First-principles data

Task: estimate the r2SCAN+rVV10 result for a shorted capacitor of wurtzite AlN (0001) between Cr(110) electrodes (8 cation planes thick, bcc Cr strained to fit the film, abrupt single-domain model, at the interface that the polarization points away from) (remark: not checked against measurements).
Answer: areal density of contacts from the film's N to the electrode's Cr 24.0 per nm², shortest length of contacts from the film's N to the electrode's Cr 1.97 Å, mean length of contacts from the film's N to the electrode's Cr 2.21 Å, areal density of contacts from the film's Al to the electrode's Cr 26.0 per nm², shortest length of contacts from the film's Al to the electrode's Cr 2.67 Å and mean length of contacts from the film's Al to the electrode's Cr 2.81 Å